Simulation summary

Task: estimate the DFT (r2SCAN) result for monoclinic Mg₂CdHgZn₂Te₆ (#3).
Answer: volume 29 Å³/atom

Q: What does DFT (r2SCAN) give for orthorhombic Sc₆Co₃InGa₂ (#65)?
A: The computed energy gap is 0.0 eV.

Task: estimate the DFT (r2SCAN) result for orthorhombic WTaRuNi (#47).
Answer: electron-phonon resistivity at 300 K 14 micro-ohm cm

Task: estimate the DFT (PBEsol) result for trigonal Ca₂ZnO₃ (#164).
Answer: incompressibility 133 GPa

Q: What does DFT (PBEsol) give for Ga2Al3P3As2 (R3m) (-1% biaxial strain in the (0001) plane)?
A: The lowest ω_opt(Γ) (< 0 if imaginary) is 48.61 1/cm, the one-third of the trace of the high-frequency dielectric tensor is 9.825 and the n_∞ (orientational average) is 3.134.

Task: estimate the PET-OMat-S+D3(BJ) (machine-learned potential) result for Sc2In2AlN5 (R-3m) (at 3 GPa).
Answer: volume 11 Å³/atom

Q: What does DFT (PBEsol) give for RaSnF6 (R-3)?
A: The static dielectric constant κ is 9.

Q: What does PET-OMAD-S (machine-learned potential) give for Ba2SrSi6 (R-3)?
A: The volume is 24 Å³/atom.

Q: What does AM05 give for rhombohedral MoAl₄ (#166)?
A: The average DOS within approximately ±0.2 eV of the Fermi level is 0.442 states/eV per atom.

Q: What does hybrid DFT (HSE06) give for tetragonal CaCrMnP₂ (#119) (under biaxial strain of +3% in the (100) plane, other dimensions fixed)?
A: The average DOS within approximately ±0.2 eV of the Fermi level is 0.319 states/eV per atom, the spin polarization near E_F is 27.94 %, the largest single-site spin moment (m_max) is 3.927 μ_B, the ΔE vs. the undeformed cell is 9.960 meV atom⁻¹ and the mean in-plane stress (negative in compression) is 2.871 GPa.

Task: estimate the DFT (PBEsol) result for GaAlN2 (R-3m) (at 4.5 GPa).
Answer: computed minimum vertical band gap 2.936 eV

Q: What does BEEF-vdW give for hexagonal WTaTiC₃ (#174) (remark: without LO-TO splitting)?
A: The highest Γ-point phonon frequency is 657 1/cm.

Q: What does rigid-ion Morse (force field) give for K2NiF4-type Ca₂SiO₄ (#139) (strained +4.5% in shear between [001] and [100])?
A: The lowest ω_opt(Γ) (< 0 if imaginary) is 184.4 1/cm.

Q: What does PET-OMAD-S (machine-learned potential) give for hexagonal OsB₂ (remark: without LO-TO splitting)?
A: The highest Γ-point phonon frequency is 698 1/cm.

Q: What does HSEsol give for scheelite GdVO₄?
A: The largest single-site spin moment (m_max) is 6.949 μ_B.

Task: estimate the DFT (PBEsol) result for InGaY4Sb6 (Cm).
Answer: enthalpy of formation -0.5 eV/atom

Task: estimate the LAK result for cubic ScPdAgZn (#216).
Answer: average DOS within approximately ±0.2 eV of the Fermi level 0.538 states/eV per atom and mean magnitude of the group velocity on the Fermi surface 6.259 10⁵ m/s

Q: What does rMS-RPBEl give for tetragonal BaCaMg (#107)?
A: The volume is 44 Å³/atom.

Task: estimate the MVS result for trigonal Hf₃GeSn₂ (#156).
Answer: average DOS within approximately ±0.2 eV of the Fermi level 0.556 states/eV per atom

Q: What does DFT (PBEsol) give for cubic HfAgCuIn (#216)?
A: The lowest ω_opt(Γ) (< 0 if imaginary) is 120.1 1/cm and the mean free path l_e of conduction electrons at 300 K is 8.267 nm.

Task: estimate the r²SCAN+rVV10 result for monoclinic K₂CuF₂Br₂ (#12).
Answer: largest single-site spin moment (m_max) 0.691 μ_B

Task: estimate the DFT (r2SCAN) result for rhombohedral KNa₂BiBr₆ (#146).
Answer: volume 34 Å³/atom

Task: estimate the hybrid DFT (HSE06) result for tetragonal Sr₂F₂ClBr (#99) (with the lattice vectors of Ba₂F₂ClBr).
Answer: computed energy gap 6.1 eV

Task: estimate the DFT (LDA) result for trigonal Re₃SnS₆Se₂ (#156) (remark: doubtful: it includes the strain energy of another functional's geometry).
Answer: enthalpy of formation -0.3 eV/atom